## Zr2CuZn3 (001) in Pmm2, #25, outermost layer a half-occupied layer of Zn, subsurface Zr and Zn and, on the other side, outermost layer a half-occupied layer of Zn, subsurface Zn, Zr and Cu
DFT-r2SCAN results
average surface energy: 1.82 J m-2
average of the principal surface stresses (mean of both faces, tension positive): 1.9 N/m

## Sr2Ru3O10 in P-1, (001) surface, ending in half a plane of O over half a plane of Ru, half a plane of O and Sr
DFT-r2SCAN results
average surface energy: 0.80 J m-2
surface LUMO depth below the bulk conduction band minimum: 0.11 eV
average of the principal surface stresses (mean of both faces, tension positive): 0.6 N/m

## Co2Ga2Sn in P-3m1, (10-10) surface, ending in Sn over CoGa and, on the other side, ending in CoGa over CoGa
DFT-r2SCAN results
average surface energy: 1.14 J m-2
average of the principal surface stresses (mean of both faces, tension positive): 1.5 N/m

## ordered CoGa0.25Al0.75 (010) in Pmmm, #47, outermost layer Co2Al2, subsurface Co2GaAl and, on the other side, outermost layer Co2GaAl, subsurface Co2Al2
DFT-r2SCAN results
average surface energy: 2.19 J m-2
average of the principal surface stresses (mean of both faces, tension positive): 2.2 N/m

## TiTa4W3 (011) in Pmmm, #47, outermost layer a half-occupied layer of TiTa, subsurface TaW
DFT-r2SCAN results
average surface energy: 3.10 J m-2
average of the principal surface stresses (mean of both faces, tension positive): 2.4 N/m

## Ba2SrRuO6 (101) in I4/m, #87, outermost layer Sr, subsurface O and, on the other side, outermost layer O, subsurface Ba, O and O
DFT-r2SCAN results
average surface energy: 1.00 J m-2
average of the principal surface stresses (mean of both faces, tension positive): 1.4 N/m

## ordered Cu2Cd0.5Zn0.5SnS4 (102) in P-42m, #111, outermost layer a half-occupied layer of S, subsurface Cu2ZnSnS2 and, on the other side, outermost layer a half-occupied layer of S, subsurface Cu2CdSnS4
DFT-r2SCAN results
average surface energy: 0.58 J m-2
average of the principal surface stresses (mean of both faces, tension positive): 0.4 N/m

## La2MnAgAs2O2 (102) in P-4m2, #115, outermost layer AgO, subsurface As and, on the other side, outermost layer MnO, subsurface As
DFT-r2SCAN results
average surface energy: 0.73 J m-2
average of the principal surface stresses (mean of both faces, tension positive): 0.9 N/m